Within DFT-PBEsol, Zn3HgSSe3 (Pm) is found to have an E_form of -0.54 eV per atom.